{"compound": "H adatom on a bare rutile-SnO2(110) slab", "system": "adsorbate surface density 0.78 × 10¹⁸ m⁻²", "method": "rev-vdW-DF2//r2SCAN+rVV10", "remark": "not checked against measurements; a self-trapped state could be lower; the gap nearly closes, so it's sensitive to the cell and method; depends on the slab's thickness", "adsorption energy, negative when adsorption is favourable [eV]": -3.90, "adsorption energy relative to ½ H2 [eV]": -1.47}
{"compound": "polar Pca2₁ phase of HfO2 with 6.25 cat.% Al and compensating vacancies on 1.56% of O sites", "system": "biaxially strained (-2%) (111) film, single Hf30Al2O63 SQS, coherent polarization reversal, O-crossing path through Pbcm (cation planes traversed)", "method": "HSE06 on r2SCAN+rVV10 geometries", "remark": "not checked against measurements; the polar phase is strongly distorted", "ferroelectric switching barrier [meV per formula unit]": 171.0}
{"compound": "gaseous AlCl2(OtBu)", "system": "name: (tert-butoxo)dichloroaluminium", "method": "r2SCAN-D4//ωB97X-D3(BJ)", "remark": "not checked against measurements; an electronic state is unsure", "vertical IP [eV]": 9.89}
{"compound": "reaction RuH2(PF3)4(g) + 3/2 [Al(CH3)2Cl]2(g) + 1/2 H2(g) → RuAl(s) + 2 Al(CH3)3(g) + 4 PF3(g) + 3 HCl(g)", "method": "ωB97M(2) with measured sublimation enthalpies and rev-vdW-DF2's formation energy of the solid", "remark": "the same calculation in ωB97M-V missed its lab check", "ΔH(298 K) of reaction [eV]": 6.95}
{"compound": "TiN", "space_group": "Fm-3m", "system": "I trapped at a vacancy of Ti, I next to 6 N and 4 Ti", "method": "RPBE on rescaled r2SCAN geometries", "remark": "not checked against measurements; the small cell strains the interstitial, raising its energy", "ZPE-uncorrected E_bind(I_i–vacancy) with attraction taken as positive [eV]": 4.32, "I–vacancy binding energy (relative to interstitial I, positive for attraction, with r2SCAN ZPE correction) [eV]": 4.33}
{"compound": "gaseous ZnEt2(thf)", "system": "thf: tetrahydrofuran", "method": "PBE0-D3(BJ)", "r(Zn-C) between the central atom and the ligand [Å]": 1.954, "r(Zn-O) between the central atom and the ligand [Å]": 2.436, "IAO atomic charge at the Zn center [e]": 1.19, "net Bader charge on the Zn center [e]": 0.85}
{"compound": "intrinsic stacking fault (ISF) on the (111) plane of random zincblende In0.25Al0.75P", "system": "segregation-free", "method": "PBEsol on r2SCAN geometries", "remark": "the same calculation in r2SCAN missed its lab check", "SFE [mJ/m²]": 11.0}
{"compound": "amorphous Ga-Zn-O with Ga:Zn = 1:2", "system": "Zn atom (neighbours O at 1.93, 1.95, 2.01 and 2.10 Å; nearest metal Zn at 2.76 Å; 5.08 Å from the defect) at an O vacancy (charge +1; the missing O was bonded to 1 Ga and 3 Zn; nearest metals Ga at 1.9 Å, Zn at 2.2 Å, Zn at 2.3 Å, Zn at 2.5 Å and Zn at 3.5 Å)", "method": "r2SCAN", "remark": "not checked against measurements; a learned potential made the glass; it may ionize in a larger cell; the isotropic part lacks core polarization; this form is never the stable one in HSE06", "Fermi contact term a_iso for ⁶⁷Zn [MHz]": 26.2, "smallest-magnitude principal value of the ⁶⁷Zn hyperfine tensor [MHz]": 25.1, "intermediate-magnitude ⁶⁷Zn A-tensor principal component [MHz]": 25.6, "largest-magnitude ⁶⁷Zn A-tensor principal component [MHz]": 27.9}